Relaxed structures from a DFT study of an N vacancy near the interface of Si3N4 on the polar faces of GaN

They can include metastable forms and reference structures, such as a clean host or a free molecule. Learned potentials proposed many of the starting structures, and made any amorphous part.

A periodic cell (Ga75H21N145Si50, charge -2, net moment 1 μB), relaxed in r2SCAN:
291
Lattice="11.4786 0 0 -0.4415 11.4701 0 -0.2932 -0.2245 23.9293" pbc="T T T"
H 7.214 10.287 0.021
N 10.139 1.214 0.403
N 0.033 6.635 0.52
N 9.161 4.391 0.664
N 1.704 0.401 0.764
N 6.971 1.962 0.799
N 0.738 3.55 0.818
N 6.125 4.966 0.779
N 2.172 8.837 0.828
N 10.533 9.624 0.773
N 4.3 11.08 0.785
N 3.815 2.71 0.852
N 3.043 5.736 0.878
N 8.297 7.339 0.93
N 5.254 8.057 0.904
N 7.403 10.391 1.006
Ga 0.398 1.635 1.311
Ga 8.721 2.494 1.262
Ga 9.225 10.959 1.318
Ga 5.668 3.161 1.443
Ga 10.932 4.868 1.41
Ga 4.732 6.238 1.444
Ga 1.783 7.01 1.377
Ga 10.132 7.829 1.357
Ga 0.843 10.17 1.377
Ga 6.524 0.269 1.466
Ga 3.357 0.892 1.463
Ga 2.531 4.062 1.528
Ga 7.845 5.543 1.486
Ga 3.913 9.328 1.506
Ga 6.991 8.599 1.569
N 0.326 1.651 3.229
N 8.783 2.509 3.265
N 10.939 4.862 3.29
N 1.698 7.085 3.347
N 10.099 7.852 3.306
N 0.815 10.102 3.341
N 9.198 10.919 3.286
N 6.527 0.199 3.411
N 3.463 0.951 3.403
N 5.621 3.257 3.395
N 7.871 5.537 3.399
N 4.801 6.303 3.4
N 3.91 9.366 3.42
N 2.487 3.98 3.463
N 6.994 8.602 3.468
Ga 1.664 0.438 3.975
Ga 10.087 1.227 3.979
Ga 7.004 2.006 3.98
Ga 9.249 4.268 4.015
Ga 6.1 5.026 4.045
Ga 2.999 5.779 4.024
Ga -0.052 6.591 4.013
Ga 8.355 7.327 4.025
Ga 2.119 8.852 4.029
Ga 10.528 9.646 3.974
Ga 7.449 10.421 4.016
Ga 3.843 2.75 4.076
Ga 5.22 8.073 4.072
Ga 4.332 11.168 4.069
Ga 0.671 3.415 4.158
N 1.711 0.417 5.936
N 10.076 1.207 5.936
N 7.004 2.02 5.947
N -0.042 6.663 5.945
N 10.53 9.663 5.934
N 3.824 2.809 6.023
N 9.337 4.287 5.961
N 6.16 5.042 5.984
N 3.081 5.855 5.964
N 8.354 7.35 5.964
N 5.246 8.12 6.002
N 2.152 8.893 5.974
N 7.454 10.42 5.966
N 4.348 11.194 6.012
Ga 0.448 1.862 6.443
Ga -0.141 4.747 6.537
Ga 6.572 0.232 6.597
Ga 3.423 1.007 6.623
Ga 8.805 2.518 6.572
Ga 5.634 3.267 6.599
Ga 7.964 5.536 6.567
Ga 4.819 6.313 6.608
Ga 1.74 7.097 6.588
Ga 10.119 7.887 6.594
Ga 7.02 8.632 6.578
Ga 3.906 9.395 6.61
Ga 0.814 10.156 6.617
Ga 9.226 10.929 6.604
Ga 2.361 4.118 6.702
N 8.777 2.503 8.538
N 7.904 5.574 8.51
N 1.742 7.104 8.547
N 7.018 8.636 8.528
N 6.564 0.205 8.568
N 3.461 0.981 8.593
N 0.409 1.74 8.591
N 5.687 3.245 8.558
N 11.018 4.794 8.568
N 4.817 6.307 8.564
N 10.128 7.914 8.556
N 3.91 9.37 8.56
N 0.834 10.161 8.601
N 9.23 10.917 8.574
N 2.632 4.041 8.684
Ga 9.245 4.308 9.106
Ga -0.033 6.597 9.125
Ga 8.357 7.361 9.117
Ga 5.255 8.098 9.139
Ga 10.124 1.244 9.169
Ga 7.02 1.992 9.179
Ga 3.925 2.761 9.236
Ga 0.857 3.516 9.24
Ga 6.152 5.028 9.151
Ga 3.041 5.825 9.223
Ga 2.147 8.872 9.219
Ga 7.464 10.408 9.178
Ga 4.331 11.157 9.166
Ga 1.708 0.471 9.267
Ga 10.562 9.689 9.272
N 8.361 7.389 11.041
N 10.08 1.251 11.132
N 9.21 4.347 11.053
N 6.159 4.999 11.112
N -0.043 6.65 11.063
N 5.263 8.061 11.085
N 4.295 11.103 11.116
N 7.011 1.966 11.162
N 3.926 2.762 11.211
N 3.025 5.828 11.177
N 2.16 8.848 11.188
N 7.449 10.399 11.154
N 1.747 0.445 11.299
N 0.841 3.533 11.273
N 10.573 9.754 11.323
Ga 10.975 4.876 11.637
Ga 6.5 0.159 11.707
Ga 8.793 2.571 11.688
Ga 7.891 5.63 11.704
Ga 4.818 6.263 11.708
Ga 10.109 7.909 11.727
Ga 7.015 8.598 11.702
Ga 3.946 9.292 11.747
Ga 3.524 0.976 11.847
Ga 5.699 3.234 11.784
Ga 1.686 7.066 11.82
Ga 9.145 11.011 11.848
Ga 0.361 1.724 11.859
Ga 2.615 4.066 11.919
Ga 0.943 10.119 12.004
H 0.19 1.514 13.398
N 6.103 -0.055 13.534
H 3.95 1.172 13.491
N 8.95 2.954 13.55
N 10.797 5.208 13.585
N 8.089 5.782 13.631
N 5.022 6.104 13.611
N 10.003 7.829 13.633
N 6.988 8.285 13.598
N 2.956 4.275 13.806
N 1.405 7.133 13.75
N 4.064 8.678 13.752
N 9.016 -0.001 13.94
N 5.587 3.152 13.864
H -0.008 4.543 13.991
N 1.582 9.82 13.971
H 6.554 3.38 14.118
Si 9.155 4.575 14.072
Si 8.406 7.422 14.145
H 4.273 9.618 14.123
Si 5.501 7.611 14.195
Si -0.216 6.84 14.262
H 0.439 2.658 14.44
Si 4.564 4.646 14.351
Si 5.517 1.294 14.506
Si 2.39 8.338 14.484
H 9.316 10.97 14.478
Si 6.949 11.176 14.618
Si 8.809 1.713 14.703
N 7.217 1.371 15.247
N 0.548 3.389 15.151
Si 2.174 3.897 15.263
Si 0.894 10.592 15.257
N 1.511 0.8 15.508
N 9.2 4.329 15.743
N 10.668 10.633 15.681
N 3.36 2.722 15.848
N 4.633 0.426 15.9
N 10.078 1.83 15.909
N 5.694 7.643 15.911
N 8.47 7.859 15.857
N 6.586 10.171 15.931
N -0.389 6.785 16.016
N 4.708 4.82 16.089
Si 10.605 3.452 16.164
N 2.803 8.036 16.177
Si -0.118 0.799 16.275
Si 3.012 1.161 16.283
H 9.052 5.123 16.351
N 1.95 5.244 16.4
Si 7.037 8.585 16.44
Si 9.804 7.581 16.897
Si 4.375 7.918 16.905
N 1.289 10.026 16.904
Si 5.262 10.856 16.914
H 6.395 2.025 17.037
Si 4.533 3.326 16.973
Si 3.447 5.38 17.201
Si 0.495 5.743 17.15
Si -0.365 10.195 17.302
N 4.249 9.565 17.541
N 11.064 4.2 17.607
Si 2.51 9.159 17.605
N 5.687 2.339 17.708
H 6.807 6.04 17.831
N 2.587 1.34 17.931
N 10.303 8.91 17.942
N -0.154 0.313 18.001
N 9.392 6.43 18.087
N 4.063 6.685 18.101
N 6.848 0.112 18.173
N 3.494 3.987 18.194
N 7.084 8.758 18.154
H 2.044 0.599 18.348
H 8.733 2.129 18.637
N 0.599 6.738 18.586
Si 7.92 5.985 18.791
Si 2.666 2.721 18.936
Si 7.364 10.351 18.881
Si 10.05 3.878 19.044
Si 5.907 1.266 19.148
N 9.63 2.197 19.111
N 8.342 4.418 19.329
N 2.102 8.84 19.336
Si 10.354 0.679 19.418
Si 10.561 6.504 19.372
N 8.971 10.664 19.498
Si 10.103 9.289 19.644
Si 6.494 8.117 19.721
Si 4.27 6.265 19.826
Si 1.599 7.258 19.94
N 4.967 -0.068 19.951
N 1.284 3.018 19.953
N 3.799 2.295 20.128
N 10.917 4.967 20.066
N 5.415 4.891 20.163
N 7.49 6.851 20.244
N 2.559 5.849 20.265
N 9.889 7.764 20.314
N 4.886 7.913 20.273
N 6.627 9.746 20.315
N 6.388 2.469 20.361
Si 7.101 4.034 20.436
N 2.135 0.311 20.507
Si 1.111 4.641 20.609
N -0.035 9.883 20.595
Si 1.712 10.056 20.586
Si 3.767 0.735 20.805
Si 4.884 3.36 20.764
Si 4.77 9.733 20.806
N 10.978 0.927 21.125
Si 1.12 1.59 21.052
H -0.394 10.699 21.109
N 0.698 7.358 21.547
Si 8.687 7.363 21.472
H 0.162 8.224 21.513
N 3.13 9.871 21.675
Si 7.247 10.092 21.916
N 8.34 0.286 22.115
N 7.349 4.296 22.167
N 0.763 4.824 22.31
N 8.195 8.744 22.307
N 4.508 3.626 22.42
N 9.537 6.017 22.351
N 5.517 10.143 22.4
H 7.543 0.82 22.482
N 4.069 0.934 22.478
Si 9.782 1.253 22.497
N 1.668 2.301 22.525
N 10.109 3.029 22.495
H 5.485 6.101 22.573
Si -0.168 6.235 22.653
Si 8.956 4.385 22.834
Si 0.37 3.348 23.039
Si 5.778 4.706 22.967
Si 4.041 10.822 22.973
Si 3.413 2.4 23.065
H 1.943 8.611 23.736
H 10.169 9.384 23.682
H 7.944 7.251 23.849
H 4.995 7.88 23.814

A periodic cell (Ga75H21N145Si50, charge -1), relaxed in r2SCAN:
291
Lattice="11.4786 0 0 -0.4415 11.4701 0 -0.2932 -0.2245 23.9293" pbc="T T T"
H 7.283 10.326 0.033
N 10.151 1.256 0.457
N 0.021 6.678 0.505
N 9.138 4.415 0.65
N 6.972 1.979 0.796
N 0.73 3.596 0.829
N 6.104 4.993 0.763
N 2.151 8.877 0.842
N 10.526 9.672 0.792
N 4.289 11.099 0.788
N 1.66 0.469 0.871
N 3.811 2.731 0.853
N 3.028 5.768 0.88
N 8.286 7.379 0.917
N 5.245 8.08 0.911
N 7.417 10.422 1.027
Ga 8.719 2.515 1.257
Ga 10.116 7.874 1.341
Ga 0.389 1.73 1.412
Ga 5.67 3.183 1.422
Ga 10.903 4.928 1.353
Ga 7.822 5.583 1.448
Ga 4.718 6.261 1.442
Ga 1.768 7.042 1.372
Ga 0.829 10.211 1.409
Ga 9.23 11.008 1.353
Ga 6.519 0.287 1.458
Ga 3.358 0.916 1.476
Ga 2.532 4.089 1.517
Ga 3.902 9.348 1.507
Ga 6.981 8.632 1.571
N 10.859 4.956 3.22
N 8.791 2.522 3.266
N 10.078 7.91 3.298
N 9.225 10.99 3.327
N 6.532 0.21 3.407
N 3.478 0.954 3.415
N 0.37 1.823 3.391
N 5.634 3.268 3.376
N 7.825 5.583 3.363
N 4.77 6.315 3.409
N 1.683 7.103 3.352
N 3.903 9.372 3.422
N 0.814 10.15 3.375
N 2.494 3.993 3.464
N 6.983 8.636 3.473
Ga 9.173 4.306 3.949
Ga 1.68 0.487 4.016
Ga 10.122 1.293 4.04
Ga 7.011 2.01 3.97
Ga 6.075 5.038 4.03
Ga 2.978 5.782 4.035
Ga -0.084 6.653 3.985
Ga 8.338 7.356 4.01
Ga 2.114 8.87 4.034
Ga 10.528 9.684 3.991
Ga 7.463 10.451 4.021
Ga 3.873 2.744 4.054
Ga 0.643 3.675 4.133
Ga 5.212 8.08 4.071
Ga 4.346 11.163 4.069
N 7.059 1.975 5.938
N 9.17 4.291 5.899
N -0.079 6.629 5.93
N 8.341 7.353 5.949
N 10.543 9.661 5.948
N 1.754 0.391 5.971
N 10.233 1.297 6.004
N 3.978 2.688 5.989
N 6.109 5.025 5.969
N 2.961 5.669 5.997
N 5.224 8.054 6.004
N 2.15 8.831 5.98
N 7.502 10.426 5.971
N 4.389 11.121 6.01
Ga 11.06 4.717 6.306
Ga 6.596 0.204 6.605
Ga 3.496 0.925 6.631
Ga 8.824 2.503 6.58
Ga 5.714 3.228 6.598
Ga 7.882 5.562 6.557
Ga 4.739 6.24 6.608
Ga 1.708 7.031 6.588
Ga 10.101 7.887 6.595
Ga 7.01 8.626 6.572
Ga 3.907 9.342 6.618
Ga 0.833 10.122 6.629
Ga 9.281 10.966 6.617
Ga 0.646 1.845 6.711
Ga 2.482 3.768 6.689
N 11.054 4.738 8.406
N 8.792 2.48 8.539
N 7.907 5.555 8.496
N 1.74 7.066 8.535
N 10.129 7.887 8.547
N 7.014 8.618 8.518
N 6.575 0.183 8.57
N 3.479 0.944 8.598
N 5.701 3.22 8.555
N 2.631 3.998 8.649
N 4.81 6.272 8.555
N 3.912 9.339 8.562
N 0.845 10.128 8.608
N 9.241 10.897 8.579
N 0.425 1.683 8.695
Ga 9.269 4.291 9.066
Ga -0.036 6.547 9.08
Ga 8.355 7.343 9.11
Ga 5.256 8.064 9.134
Ga 10.117 1.211 9.204
Ga 7.031 1.969 9.189
Ga 3.94 2.725 9.245
Ga 0.862 3.494 9.245
Ga 6.157 5.002 9.153
Ga 3.038 5.783 9.207
Ga 2.151 8.831 9.222
Ga 7.472 10.384 9.18
Ga 4.349 11.121 9.18
Ga 1.746 0.413 9.32
Ga 10.571 9.662 9.28
N 9.233 4.33 11.014
N -0.043 6.611 11.024
N 8.363 7.369 11.028
N 6.167 4.975 11.108
N 5.266 8.033 11.075
N 4.303 11.076 11.122
N 10.082 1.226 11.152
N 7.019 1.947 11.163
N 3.93 2.738 11.207
N 3.028 5.795 11.159
N 2.163 8.817 11.185
N 7.454 10.377 11.154
N 1.758 0.413 11.318
N 0.845 3.518 11.258
N 10.578 9.729 11.32
Ga 10.981 4.856 11.646
Ga 6.507 0.138 11.713
Ga 8.802 2.56 11.682
Ga 7.903 5.609 11.69
Ga 4.821 6.239 11.704
Ga 10.114 7.879 11.711
Ga 7.016 8.574 11.697
Ga 3.95 9.263 11.746
Ga 5.704 3.213 11.787
Ga 1.686 7.034 11.804
Ga 3.535 0.95 11.873
Ga 0.37 1.702 11.859
Ga 2.621 4.043 11.921
Ga 9.148 10.984 11.867
Ga 0.947 10.085 12.019
H 0.211 1.519 13.399
N 6.11 -0.052 13.539
H 3.915 1.145 13.485
N 8.955 2.947 13.54
N 10.801 5.194 13.581
N 8.094 5.769 13.615
N 5.024 6.089 13.604
N 10.005 7.812 13.617
N 6.989 8.271 13.59
N 1.405 7.117 13.734
N 4.065 8.664 13.744
N 2.957 4.264 13.802
N 9.026 -0.016 13.937
N 5.589 3.135 13.865
H -0.006 4.53 13.996
N 1.577 9.802 13.968
H 6.556 3.372 14.115
Si 9.157 4.566 14.071
Si 8.408 7.411 14.136
H 4.273 9.603 14.118
Si 5.503 7.598 14.192
Si -0.214 6.829 14.257
H 0.443 2.651 14.444
Si 4.564 4.636 14.353
Si 5.548 1.293 14.527
Si 2.39 8.321 14.478
H 9.325 10.961 14.485
Si 6.959 11.166 14.619
Si 8.822 1.706 14.698
N 0.551 3.385 15.151
N 7.235 1.365 15.252
Si 2.175 3.892 15.264
Si 0.896 10.584 15.255
N 1.518 0.792 15.503
N 9.201 4.321 15.74
N 10.67 10.631 15.677
N 3.363 2.72 15.847
N 8.471 7.852 15.848
N 4.643 0.429 15.899
N 10.086 1.826 15.903
N 5.696 7.637 15.906
N 6.591 10.165 15.931
N -0.387 6.782 16.009
N 4.708 4.817 16.087
Si 10.608 3.448 16.166
N 2.805 8.03 16.169
Si -0.11 0.795 16.273
Si 3.016 1.158 16.281
H 9.045 5.113 16.35
N 1.951 5.243 16.395
Si 7.04 8.579 16.439
Si 9.805 7.578 16.891
Si 4.376 7.914 16.899
N 1.288 10.019 16.899
Si 5.267 10.851 16.914
H 6.403 2.031 17.047
Si 4.533 3.325 16.976
Si 0.497 5.742 17.147
Si 3.446 5.379 17.2
Si -0.365 10.191 17.3
N 4.249 9.562 17.533
N 11.066 4.2 17.607
Si 2.511 9.156 17.601
N 5.688 2.341 17.711
H 6.806 6.04 17.827
N 2.587 1.337 17.929
N 10.298 8.909 17.937
N -0.152 0.31 18.001
N 9.392 6.428 18.082
N 4.062 6.685 18.099
N 6.845 0.11 18.174
N 3.49 3.986 18.193
N 7.084 8.758 18.153
H 2.042 0.597 18.344
H 8.735 2.128 18.644
N 0.599 6.741 18.581
Si 7.919 5.986 18.786
Si 2.662 2.719 18.935
Si 7.364 10.352 18.881
Si 10.05 3.88 19.044
Si 5.904 1.266 19.149
N 9.634 2.198 19.115
N 8.341 4.418 19.327
N 2.104 8.843 19.335
Si 10.355 0.679 19.42
Si 10.56 6.507 19.367
N 8.971 10.666 19.502
Si 10.101 9.29 19.64
Si 6.492 8.119 19.719
Si 4.268 6.268 19.823
Si 1.598 7.261 19.934
N 4.966 -0.069 19.956
N 1.285 3.019 19.959
N 3.799 2.293 20.124
N 10.918 4.97 20.065
N 5.412 4.892 20.16
N 7.487 6.851 20.24
N 2.557 5.851 20.264
N 9.886 7.765 20.311
N 4.885 7.917 20.273
N 6.629 9.748 20.318
N 6.386 2.469 20.363
Si 7.096 4.037 20.427
N 2.131 0.314 20.513
Si 1.112 4.646 20.608
N -0.036 9.885 20.59
Si 1.711 10.059 20.583
Si 3.765 0.736 20.806
Si 4.881 3.36 20.759
Si 4.77 9.734 20.809
N 10.978 0.93 21.137
Si 1.118 1.595 21.058
H -0.397 10.7 21.105
N 0.697 7.366 21.539
Si 8.683 7.363 21.466
H 0.16 8.233 21.502
N 3.128 9.876 21.679
Si 7.248 10.089 21.921
N 8.357 0.278 22.159
N 7.337 4.307 22.159
N 0.759 4.832 22.312
N 9.533 6.019 22.343
N 8.192 8.738 22.314
N 4.498 3.635 22.414
N 5.519 10.147 22.407
H 7.56 0.812 22.529
N 4.061 0.941 22.482
Si 9.795 1.261 22.515
N 1.66 2.304 22.537
N 10.105 3.036 22.507
H 5.469 6.121 22.556
Si -0.174 6.247 22.636
Si 8.943 4.394 22.82
Si 5.763 4.726 22.946
Si 0.365 3.358 23.042
Si 4.041 10.83 22.971
Si 3.407 2.41 23.062
H 1.914 8.655 23.75
H 10.17 9.448 23.7
H 7.933 7.321 23.837
H 4.989 7.9 23.82

A periodic cell (Ga75H21N145Si50, charge -1), relaxed in r2SCAN:
291
Lattice="11.4786 0 0 -0.4415 11.4701 0 -0.2932 -0.2245 23.9293" pbc="T T T"
H 7.182 10.261 0.016
N 10.137 1.195 0.397
N 0.032 6.594 0.554
N 9.184 4.384 0.694
N 1.712 0.373 0.755
N 6.974 1.951 0.805
N 0.749 3.523 0.827
N 6.131 4.954 0.788
N 2.175 8.811 0.823
N 10.533 9.597 0.766
N 4.301 11.067 0.784
N 3.819 2.697 0.855
N 3.046 5.718 0.899
N 8.298 7.321 0.938
N 5.254 8.042 0.902
N 7.395 10.372 0.997
Ga 0.4 1.6 1.277
Ga 8.724 2.481 1.256
Ga 9.217 10.931 1.292
Ga 5.67 3.149 1.44
Ga 4.74 6.225 1.442
Ga 1.784 6.992 1.384
Ga 10.134 7.804 1.357
Ga 0.844 10.143 1.358
Ga 6.524 0.255 1.458
Ga 3.362 0.876 1.452
Ga 2.539 4.04 1.525
Ga 10.956 4.822 1.457
Ga 7.849 5.527 1.494
Ga 3.914 9.313 1.497
Ga 6.991 8.582 1.565
N 0.308 1.592 3.196
N 8.779 2.495 3.267
N 10.106 7.808 3.31
N 0.811 10.074 3.329
N 9.189 10.881 3.267
N 6.524 0.186 3.406
N 3.459 0.939 3.398
N 5.617 3.247 3.396
N 10.993 4.776 3.372
N 7.885 5.516 3.41
N 4.806 6.289 3.402
N 1.695 7.066 3.357
N 3.908 9.352 3.414
N 2.482 3.961 3.472
N 6.993 8.581 3.465
Ga 1.667 0.402 3.95
Ga 10.058 1.186 3.944
Ga 6.995 1.993 3.973
Ga 9.249 4.243 4.03
Ga 6.104 5.013 4.046
Ga 3.005 5.772 4.014
Ga -0.044 6.561 4.03
Ga 8.353 7.312 4.028
Ga 2.12 8.839 4.022
Ga 10.524 9.618 3.96
Ga 7.438 10.401 4.007
Ga 3.847 2.735 4.075
Ga 0.721 3.29 4.112
Ga 5.219 8.063 4.069
Ga 4.33 11.155 4.059
N 1.69 0.442 5.921
N 10.033 1.193 5.907
N 6.986 2.025 5.941
N 10.524 9.656 5.921
N 3.791 2.827 6.024
N 9.361 4.284 5.978
N 6.159 5.042 5.984
N 3.078 5.884 5.957
N -0.04 6.642 5.963
N 8.353 7.347 5.966
N 5.24 8.124 5.999
N 2.142 8.912 5.968
N 7.441 10.416 5.957
N 4.336 11.202 6.001
Ga 0.373 1.842 6.333
Ga 6.561 0.233 6.593
Ga 3.415 1.013 6.614
Ga 8.78 2.518 6.571
Ga 5.618 3.273 6.602
Ga 7.962 5.537 6.573
Ga 4.824 6.323 6.611
Ga 1.738 7.128 6.596
Ga 10.114 7.887 6.599
Ga 7.014 8.631 6.58
Ga 3.902 9.404 6.609
Ga 0.801 10.17 6.609
Ga 9.21 10.913 6.596
Ga 2.382 4.187 6.689
Ga -0.187 4.795 6.658
N 0.405 1.798 8.471
N 8.766 2.521 8.529
N 7.895 5.585 8.511
N 1.733 7.123 8.548
N 7.013 8.648 8.527
N 6.556 0.215 8.559
N 3.455 0.995 8.573
N 5.677 3.257 8.554
N 11 4.827 8.618
N 4.809 6.318 8.562
N 10.12 7.93 8.555
N 3.904 9.383 8.553
N 0.821 10.18 8.584
N 9.226 10.934 8.561
N 2.616 4.059 8.653
Ga 10.126 1.269 9.132
Ga 9.221 4.321 9.125
Ga 8.35 7.373 9.123
Ga 5.249 8.111 9.143
Ga 1.694 0.5 9.222
Ga 7.009 2 9.178
Ga 3.913 2.775 9.228
Ga 0.852 3.539 9.246
Ga 6.143 5.038 9.157
Ga 3.034 5.843 9.227
Ga -0.038 6.635 9.154
Ga 2.142 8.896 9.219
Ga 7.456 10.423 9.178
Ga 4.322 11.17 9.167
Ga 10.554 9.705 9.272
N 8.356 7.398 11.043
N 10.086 1.269 11.097
N 9.203 4.359 11.06
N 6.152 5.005 11.114
N -0.047 6.667 11.077
N 5.258 8.072 11.085
N 4.287 11.117 11.108
N 1.724 0.46 11.237
N 7.008 1.978 11.155
N 3.915 2.774 11.19
N 3.018 5.838 11.174
N 2.156 8.861 11.182
N 7.441 10.415 11.152
N 0.838 3.542 11.259
N 10.564 9.765 11.314
Ga 10.971 4.889 11.641
Ga 6.486 0.175 11.708
Ga 8.792 2.579 11.683
Ga 7.883 5.641 11.714
Ga 4.813 6.273 11.712
Ga 10.102 7.924 11.739
Ga 7.011 8.61 11.705
Ga 3.942 9.307 11.748
Ga 0.36 1.73 11.849
Ga 5.686 3.236 11.776
Ga 1.685 7.081 11.828
Ga 9.142 11.03 11.834
Ga 3.496 0.985 11.851
Ga 2.615 4.073 11.922
Ga 0.937 10.139 11.988
H 3.788 1.126 13.445
H 0.201 1.506 13.384
N 6.107 -0.007 13.542
N 8.958 2.956 13.544
N 10.8 5.214 13.585
N 8.09 5.787 13.636
N 5.025 6.11 13.611
N 10.003 7.835 13.639
N 6.99 8.294 13.599
N 4.065 8.69 13.749
N 2.958 4.285 13.805
N 1.407 7.141 13.752
N 9.027 0.005 13.927
N 5.585 3.142 13.872
H -0.005 4.548 13.994
N 1.578 9.83 13.96
H 6.556 3.387 14.101
Si 9.159 4.579 14.073
H 4.271 9.628 14.126
Si 8.407 7.428 14.15
Si 5.501 7.62 14.197
Si -0.214 6.846 14.268
H 0.449 2.662 14.447
Si 4.564 4.655 14.358
Si 2.39 8.349 14.484
H 9.328 10.973 14.464
Si 5.59 1.327 14.563
Si 6.963 11.177 14.614
Si 8.836 1.718 14.703
N 0.554 3.399 15.149
N 7.254 1.376 15.272
Si 2.178 3.906 15.265
Si 0.896 10.6 15.253
N 1.518 0.806 15.51
N 9.207 4.329 15.742
N 10.671 10.641 15.68
N 4.655 0.453 15.903
N 10.095 1.835 15.908
N 3.367 2.736 15.851
N 5.696 7.651 15.911
N 8.471 7.86 15.861
N 6.593 10.176 15.928
N -0.386 6.788 16.02
N 4.712 4.83 16.093
Si 10.615 3.459 16.168
N 2.807 8.042 16.175
Si -0.106 0.802 16.282
Si 3.02 1.173 16.28
H 9.047 5.119 16.353
N 1.953 5.252 16.402
Si 7.041 8.589 16.443
Si 9.806 7.581 16.902
Si 4.378 7.925 16.906
N 1.29 10.028 16.899
Si 5.272 10.863 16.918
Si 4.539 3.337 16.982
H 6.419 2.052 17.065
Si 3.449 5.389 17.206
Si 0.5 5.748 17.156
Si -0.363 10.194 17.3
N 4.25 9.576 17.536
N 11.07 4.204 17.613
Si 2.512 9.164 17.606
N 5.695 2.355 17.722
H 6.81 6.039 17.841
N 2.598 1.345 17.93
N 10.307 8.91 17.944
N -0.146 0.312 18.004
N 9.395 6.429 18.092
N 4.066 6.693 18.105
N 6.854 0.117 18.177
N 3.497 3.996 18.201
N 7.086 8.762 18.156
H 2.057 0.602 18.345
H 8.74 2.13 18.638
N 0.603 6.739 18.595
Si 7.925 5.984 18.799
Si 2.673 2.725 18.939
Si 7.37 10.354 18.884
N 9.637 2.197 19.114
Si 10.057 3.878 19.051
Si 5.912 1.27 19.157
N 8.35 4.419 19.341
N 2.105 8.842 19.339
Si 10.359 0.678 19.417
Si 10.565 6.503 19.378
N 8.978 10.663 19.501
Si 10.11 9.289 19.647
Si 6.5 8.118 19.723
Si 4.276 6.268 19.831
Si 1.602 7.26 19.949
N 4.975 -0.068 19.956
N 1.294 3.019 19.96
N 3.809 2.296 20.129
N 10.923 4.966 20.077
N 5.424 4.894 20.176
N 2.564 5.852 20.276
N 7.497 6.854 20.251
N 9.898 7.763 20.322
N 4.893 7.915 20.277
N 6.634 9.747 20.317
N 6.397 2.469 20.375
Si 7.112 4.033 20.448
N 2.141 0.312 20.507
Si 1.119 4.643 20.615
N -0.03 9.881 20.601
Si 1.715 10.057 20.588
Si 3.773 0.735 20.805
Si 4.892 3.361 20.77
Si 4.777 9.731 20.806
N 10.983 0.929 21.127
Si 1.125 1.589 21.052
H -0.39 10.696 21.116
Si 8.694 7.367 21.478
H 0.161 8.22 21.533
N 0.702 7.356 21.571
N 3.134 9.868 21.677
Si 7.253 10.092 21.917
N 8.341 0.288 22.108
N 7.361 4.292 22.186
N 0.771 4.818 22.322
N 8.204 8.747 22.316
N 4.514 3.624 22.428
N 9.543 6.02 22.37
N 5.523 10.139 22.403
H 7.539 0.829 22.452
N 4.074 0.93 22.481
Si 9.784 1.249 22.488
N 1.672 2.293 22.531
N 10.113 3.026 22.51
H 5.494 6.098 22.588
Si -0.164 6.223 22.666
Si 8.968 4.385 22.851
Si 0.375 3.34 23.043
Si 5.786 4.701 22.971
Si 4.043 10.815 22.968
Si 3.418 2.395 23.063
H 1.947 8.577 23.731
H 10.16 9.347 23.675
H 4.996 7.862 23.812
H 7.948 7.226 23.855
